DFT results

| compound | symmetry | system | functional | result |
|---|---|---|---|---|
| In2SiO3 | P1 | no spin | DFT-r2SCAN | theoretical density 4.97 g/cm^3; cohesive energy of the solid 4.97 eV/atom; DOS at EF 0.099 per eV per atom |
| Mg3Ti3O8 | C2/m | - | r²SCAN+U | theoretical density 3.85 g/cm^3; ΔE vs. competing phases 147 meV atom⁻¹ |